According to GLLB-SC, double perovskite Ba2ScNbO6 (at p = 4 GPa) has a theoretical min. direct gap of 5.360 eV.

At the DFT (PBEsol) level, Hf2PtPd [Amm2] shows a lowest optical phonon frequency at Γ (imaginary shown as negative) of 89.54 cm-1.

At the HSE12s+SOC level, BaAg2Pb2 [I4/mmm] (remark: without LO-TO splitting) shows a highest optical phonon frequency at Γ of 117 cm-1.

At the HSE06+D3(BJ) level, Nb2O2I3Br [P1] shows a Hill-averaged shear modulus GH of 25.98 GPa, an aggregate Young's modulus Y (VRH) of 62.85 GPa, a highest Gamma-point phonon wavenumber of the calculated cell of 516.9 cm-1, an enthalpy of mixing ΔH_mix from the C2 end members NbOBr2 and NbOI2 of -0.981 meV/atom and a Poisson's ratio from the Hill-averaged bulk and shear moduli of 0.210.